Calculated properties

Crystal & Case & Functional & Remark & Decadic logarithm of the rate coefficient in s⁻¹ for reaction out of the adsorbed state at 250 °C \\
\hline
bare Ru(0001) & reaction [C2H5O]* + RuCp2 → C5H5* + [C2H5O]Ru(C5H5) (RuCp2 = bis(cyclopentadienyl)ruthenium) at a full inhibitor layer of ethanol (bound by EtOH → C2H5O* + ½ H2; 5.7 per nm²), less one molecule per cell,, 1.57 nm² cell, gas at 10 Pa & transition-state theory on r2SCAN+rVV10 & not checked against measurements; a lower path may exist; an inhibitor lifts off the surface, over an unknown barrier; from a constrained structure, not a true saddle; with estimated vibrations & -3.9 \\
amorphous HfO$_2$ with 6.7 OH/nm² & reaction HfCl4 → HfCl3* + Cl* at a full inhibitor layer of phenylphosphonic acid (bound by PhPO3H2 + OH* → PC6H5O3* + H* + H2O; 3.3 per nm²), less one molecule per cell,, 1.19 nm² supercell, gas pressure 10 Pa & transition-state theory on rev-vdW-DF2//r2SCAN+rVV10 & not checked against measurements; one patch of a glass that a learned potential made; with estimated vibrations & 3.0 \\
bare W(110) slab & reaction W(CO)6 → W(CO)5* + CO* at a full inhibitor layer of butanethiol (bound by BuSH → C4H9S* + ½ H2; 6.1 per nm²), less one molecule per cell,, 1.48 nm² supercell, gas pressure 10 Pa & transition-state theory on rev-vdW-DF2//r2SCAN+rVV10 & not checked against measurements; a structure isn't fully relaxed; an upper limit; from a constrained structure, not a true saddle; the reference layer relaxed to a lower form; the top may be a constrained point on the way into the layer; the true top may be higher; with estimated vibrations & -15.4 \\
clean (100)-oriented TiN surface & reaction Mo(CO)6 → Mo(CO)5* + CO* at a full inhibitor layer of pivalic acid (bound by tBuCOOH → C5H9O2* + ½ H2; 3.9 per nm²), 1.78 nm² supercell, gas pressure 10 Pa & transition-state theory on rev-vdW-DF2//r2SCAN+rVV10 & not checked against measurements; from a constrained structure, not a true saddle; its electronic state is in doubt; the reference layer relaxed to a lower form; with estimated vibrations & -48.5 \\
bare Cu(110) & reaction [C6H5N]H* + Hf(NMe2)4 → [C6H5N]Hf(NMe2)3* + HNMe2 (Hf(NMe2)4 = tetrakis(dimethylamido)hafnium) at a full inhibitor layer of aniline (bound by aniline → C6H6N* + ½ H2; 3.7 per nm²), less one molecule per cell,, 1.08 nm² cell, gas at 10 Pa & transition-state theory on optB88-vdW//r2SCAN+rVV10 & not checked against measurements; with estimated vibrations & 4.3 \\
amorphous SiO2 with 4.1 OH per nm² & reaction O-H* + CoCp(CO)2 → O-Co(CO)2* + CpH (CoCp(CO)2 = dicarbonyl(cyclopentadienyl)cobalt) at a full inhibitor layer of acetic acid (bound by AcOH + OH* → C2H3O2* + H2O; 3.4 per nm²), 1.45 nm² cell, gas at 10 Pa & transition-state theory on optB88-vdW//r2SCAN+rVV10 & not checked against measurements; from a constrained structure, not a true saddle; one patch of a glass that a learned potential made; the slab has a lower form; with estimated vibrations & -12.5 \\